{"formula": "Si(110) with H termination away from the reaction site", "case": "reaction Sb(CH3)3(g) → Sb(CH3)2* + CH3* (dissociative adsorption) at two bonded surface atoms (bare Si and bare Si), 1.25 nm² surface cell", "xc": "r2SCAN+rVV10", "zero-point correction to the activation barrier (from the adsorbed state) [eV]": -0.13, "zero-point correction to the transition-state energy (relative to the separated reactants) [eV]": -0.10, "zero-point correction to the adsorption energy before reaction [eV]": 0.04, "zero-point correction to the reaction energy (from the separated reactants to the product) [eV]": 0.04}
{"formula": "a-SiO2 surface with OH coverage of 4.1 nm⁻²", "case": "etch step (*O)2Si(OH)2 + H2O(g) → (*O)Si(OH)3 + *OH (H2O breaking the Si-O back bond, with a neighbouring group of the surface as the proton's relay; once the site has reacted with 1 H2O), Si site with initial Si-O bond lengths of 1.61, 1.63, 1.63 and 1.63 Å, cleavage of the 1.63 Å bond, 1.45 nm² surface cell", "xc": "r2SCAN+rVV10", "remark": "one patch of a glass that a learned potential made; one site of one small amorphous model; the surface is metastable, as it has a lower form", "zero-point correction to the activation barrier (from the adsorbed state) [eV]": -0.10, "zero-point correction to the transition-state energy (relative to the separated reactants) [eV]": 0.00, "zero-point correction to the adsorption energy before reaction [eV]": 0.1, "zero-point correction to the reaction energy (from the separated reactants to the product) [eV]": 0.10}